Simulation summary

1. glassy InGaZnO4, Ga atom (with a share of the trapped electrons; neighbours O at 1.85, 1.88 and 1.95 Å; nearest metal Zn at 2.50 Å; 1.69 Å from the defect) at an O vacancy with one H 2.2 Å away (charge -1; as H on metal; the missing O was bonded to 1 Ga and 2 Zn; the metals nearest to the vacant site are Zn at 1.6 Å, Ga at 1.7 Å, Zn at 1.7 Å, Zn at 2.7 Å and Zn at 3.3 Å): r2SCAN (remark: such values missed their lab check; a learned potential made the glass; it may ionize in a larger cell; metals trap two of the electrons, and in HSE06 such forms are almost never as stable as charge +1) nuclear quadrupole coupling constant C_Q of ⁷¹Ga -20.9 MHz, EFG asymmetry parameter η 0.59
2. amorphous In-Ga oxide (In:Ga = 2:1), Ga atom (bonded to 4 O at 1.78 to 1.91 Å), defect-free, quenched sample 7: LAK on r2SCAN geometries (remark: such values missed their lab check; a learned potential made the glass) nuclear quadrupole coupling constant C_Q of ⁷¹Ga -23.7 MHz
3. amorphous Ga-Zn-O with Ga:Zn = 2:1, Ga atom (bonded to 4 O; 2.42 Å from the defect) at an O vacancy holding two H (charge +2; as one H on metal and a hydroxyl; the missing O was bonded to 2 Ga and 2 Zn; nearest metals Ga at 1.9 Å, Zn at 1.9 Å, Ga at 2.4 Å, Zn at 2.5 Å and Zn at 3.3 Å): HSE06 on r2SCAN geometries (remark: such values missed their lab check; a learned potential made the glass) nuclear quadrupole coupling constant C_Q of ⁷¹Ga 23.2 MHz
4. amorphous oxide with a metal composition of In:Ga:Zn = 1:4:1, Ga atom (bonded to 5 O; 3.32 Å from the defect) at an O vacancy (charge +2; the missing O was bonded to 1 In, 2 Ga and 1 Zn; nearest metals In at 2.4 Å, Ga at 2.5 Å, Zn at 2.7 Å, Ga at 2.8 Å and Zn at 3.2 Å): LAK on r2SCAN geometries (remark: such values missed their lab check; a learned potential made the glass; includes a lasting rearrangement of the glass) nuclear quadrupole coupling constant C_Q of ⁷¹Ga -13.2 MHz
5. glassy Ga2O3, Ga atom (bonded to 5 O and 1 H; to 5 O without the defect; 2.05 Å from the defect) at interstitial H (charge -1; as H on metal; nearest metals Ga at 1.6 Å, Ga at 2.0 Å, Ga at 3.1 Å, Ga at 3.6 Å and Ga at 3.6 Å): HSE06 on r2SCAN geometries (remark: such values missed their lab check; a learned potential made the glass; usually not the lowest form at this charge) nuclear quadrupole coupling constant C_Q of ⁷¹Ga -12.7 MHz
6. amorphous Ga-Zn-O with Ga:Zn = 5:1, Ga atom (bonded to 5 O; 2.96 Å from the defect) at an O vacancy (charge +2; the missing O was bonded to 3 Ga and 1 Zn; nearest metals Ga at 1.9 Å, Ga at 2.3 Å, Zn at 2.5 Å, Ga at 2.8 Å and Ga at 3.0 Å): r2SCAN (remark: such values missed their lab check; a learned potential made the glass; includes a lasting rearrangement of the glass) nuclear quadrupole coupling constant C_Q of ⁷¹Ga -14.1 MHz, EFG asymmetry parameter η 0.85
7. amorphous In-Ga-O with In:Ga = 1:5, Ga atom (bonded to 4 O; 3.63 Å from the defect) at an O vacancy (charge 0; the missing O was bonded to 3 Ga; nearest metals Ga at 1.4 Å, Ga at 1.7 Å, Ga at 2.1 Å, Ga at 3.1 Å and Ga at 3.6 Å): LAK on r2SCAN geometries (remark: such values missed their lab check; a learned potential made the glass) nuclear quadrupole coupling constant C_Q of ⁷¹Ga 19.6 MHz
8. amorphous Ga-Zn-O with Ga:Zn = 1:5, Ga atom (bonded to 4 O; 3.60 Å from the defect) at an O vacancy (charge 0; the missing O was bonded to 2 Ga and 1 Zn; nearest metals Ga at 1.6 Å, Ga at 1.8 Å, Zn at 2.5 Å, Zn at 3.0 Å and Zn at 3.4 Å): LAK on r2SCAN geometries (remark: such values missed their lab check; a learned potential made the glass) nuclear quadrupole coupling constant C_Q of ⁷¹Ga -15.4 MHz
9. amorphous In-Ga-O with In:Ga = 1:1, Ga atom (bonded to 4 O; 3.79 Å from the defect) at an O vacancy holding one H (charge +1; as H on metal; the missing O was bonded to 3 In and 1 Ga; nearest metals Ga at 1.9 Å, In at 2.3 Å, In at 2.6 Å, In at 2.7 Å and Ga at 3.6 Å): LAK on r2SCAN geometries (remark: such values missed their lab check; a learned potential made the glass) nuclear quadrupole coupling constant C_Q of ⁷¹Ga 17.9 MHz
10. amorphous oxide with a metal composition of In:Ga:Zn = 2:1:3, Ga atom (bonded to 4 O; to 5 O without the defect; 2.61 Å from the defect) at interstitial H (charge -1; as a hydroxyl; nearest metals Zn at 2.4 Å, Ga at 2.5 Å, Ga at 2.5 Å, Ga at 2.6 Å and Zn at 3.3 Å): LAK on r2SCAN geometries (remark: such values missed their lab check; a learned potential made the glass; metals trap two of the electrons, and in HSE06 such forms are almost never as stable as charge +1; includes a lasting rearrangement of the glass) nuclear quadrupole coupling constant C_Q of ⁷¹Ga -11.4 MHz
11. amorphous In-Ga oxide (In:Ga = 1:2), Ga atom (bonded to 4 O; to 5 O without the defect; 2.55 Å from the defect) at an O vacancy (charge 0; the missing O was bonded to 2 In and 2 Ga; nearest metals Ga at 1.5 Å, In at 1.8 Å, In at 2.2 Å, Ga at 2.5 Å and Ga at 3.7 Å): r2SCAN (remark: such values missed their lab check; a learned potential made the glass) nuclear quadrupole coupling constant C_Q of ⁷¹Ga 23.5 MHz, EFG asymmetry parameter η 0.15
12. amorphous oxide with a metal composition of In:Ga:Zn = 1:2:1, Ga atom (neighbours O at 1.93, 1.94, 1.95 and 2.14 Å; H at 1.59 Å; nearest metal Zn at 2.88 Å; 1.59 Å from the defect) at an O vacancy holding one H (charge -1; as H on metal; the missing O was bonded to 1 In, 1 Ga and 1 Zn; nearest metals In at 1.6 Å, Zn at 1.9 Å, Ga at 2.1 Å, Ga at 3.1 Å and Ga at 3.3 Å): HSE06 on r2SCAN geometries (remark: such values missed their lab check; a learned potential made the glass; it may ionize in a larger cell; metals trap two of the electrons, and in HSE06 such forms are almost never as stable as charge +1; includes a lasting rearrangement of the glass) nuclear quadrupole coupling constant C_Q of ⁷¹Ga -12.2 MHz, EFG asymmetry parameter η 0.74
13. amorphous oxide with a metal composition of In:Ga:Zn = 2:1:1, Ga atom (with a share of the trapped electrons; neighbours O at 1.85, 1.89 and 2.00 Å; nearest metal Ga at 2.56 Å; 1.57 Å from the defect) at an O vacancy (charge 0; the missing O was bonded to 1 In, 2 Ga and 1 Zn; nearest metals Ga at 1.6 Å, Ga at 1.6 Å, In at 2.2 Å, Zn at 2.4 Å and In at 3.7 Å): HSE06 on r2SCAN geometries (remark: such values missed their lab check; a learned potential made the glass) nuclear quadrupole coupling constant C_Q of ⁷¹Ga -20.1 MHz, EFG asymmetry parameter η 0.86
14. amorphous In-Ga-Zn oxide (In:Ga:Zn = 3:2:1), Ga atom (bonded to 4 O; to 5 O without the defect; 3.28 Å from the defect) at interstitial H (charge -1; as a hydroxyl; nearest metals Zn at 2.2 Å, Zn at 2.4 Å, Zn at 2.5 Å, In at 3.0 Å and In at 3.1 Å): LAK on r2SCAN geometries (remark: such values missed their lab check; a learned potential made the glass; the structure isn't a minimum in HSE06; it may ionize in a larger cell; metals trap two of the electrons, and in HSE06 such forms are almost never as stable as charge +1) nuclear quadrupole coupling constant C_Q of ⁷¹Ga 23.8 MHz
15. amorphous Ga-Zn oxide (Ga:Zn = 1:2), Ga atom (bonded to 4 O at 1.81 to 1.88 Å), defect-free, quenched sample 5: LAK on r2SCAN geometries (remark: such values missed their lab check; a learned potential made the glass) nuclear quadrupole coupling constant C_Q of ⁷¹Ga -11.4 MHz
16. amorphous Ga-Zn-O with Ga:Zn = 1:1, Ga atom (bonded to 4 O at 1.82 to 1.88 Å) (the lower in coupling of 2 such), non-defective cell, melt-quench realization 7: r2SCAN with semicore states (remark: such values missed their lab check; a learned potential made the glass) nuclear quadrupole coupling constant C_Q of ⁷¹Ga -15.4 MHz